Calculated properties

HSE run on monoclinic CdBr3 [C2] finished: computed lowest direct band-gap energy E_dir = 3.679 eV
HSE run on rhombohedral InGa2AlSb4 [R3m] finished: computed lowest direct band-gap energy E_dir = 0.611 eV
CAM-B3LYP+SOC run on tetragonal Sn5S2Se3 [I4/mmm], on the lattice of Pb5S2Se3 finished: computed lowest direct band-gap energy E_dir = 2.446 eV
GGA-PBEsol run on tetragonal Na3ReO4 [I-42m] finished: computed lowest direct band-gap energy E_dir = 1.684 eV
SCAN+rVV10 run on orthorhombic NaTlSeTe [I212121], on the lattice of NaInSeTe finished: computed lowest direct band-gap energy E_dir = 0.925 eV
LDA run on tetragonal potassium azide, -2% uniaxial strain along [100] finished: computed lowest direct band-gap energy E_dir = 3.930 eV
r²SCAN run on tetragonal LuBi2O4Cl [P4/mmm], on the lattice of SmBi2O4Cl finished: computed lowest direct band-gap energy E_dir = 2.008 eV
vdW-DF2 run on rhombohedral MgCd2Zn2O5 [R3m] finished: computed lowest direct band-gap energy E_dir = 0.389 eV
PBE0 run on rhombohedral Y3Sc2Ga2N7 [R-3m] finished: computed lowest direct band-gap energy E_dir = 2.712 eV
LC-ωPBE run on monoclinic In2Al3As4Sb [Cm] finished: computed lowest direct band-gap energy E_dir = 6.158 eV
B3LYP+SOC run on rhombohedral Cd4SSeTe2 [R3m] finished: computed lowest direct band-gap energy E_dir = 0.823 eV
r²SCAN run on orthorhombic In2Ga3BP6 [Pmm2] finished: computed lowest direct band-gap energy E_dir = 0.643 eV